Computed values

a shorted capacitor of polar (Pca21) Hf0.5Zr0.5O2 (111) between Ru(0001) electrodes, 6 cation planes thick, ordered alloy, hcp Ru strained to fit the film, abrupt single-domain model, polarization counted from cubic fluorite, with 1/4 O removed for each outermost cation at its top interface, polarized away from the top interface by LDA on r2SCAN+rVV10 geometries (remark: not checked against measurements; includes any change in the interface's reconstruction) => energy of the oxygen-poor interface relative to the stoichiometric one (uncorrected, chemical potential set by O<sub>2</sub> at 0 K) 3.92 eV per O removed
zero-bias MIM junction of FE Hf<sub>0.5</sub>Zr<sub>0.5</sub>O<sub>2</sub>(001) (Pca2_1) with Mo(110) on both sides, 8 cation planes thick, ordered alloy, bcc Mo strained to fit the film, abrupt single-domain model, polarization counted from cubic fluorite, with 1/2 O removed for each outermost cation at its top interface, polarized toward the top interface by RPBE on r2SCAN+rVV10 geometries (remark: not checked against measurements; includes any change in the interface's reconstruction) => energy of the oxygen-poor interface relative to the stoichiometric one (uncorrected, chemical potential set by O<sub>2</sub> at 0 K) 4.01 eV per O removed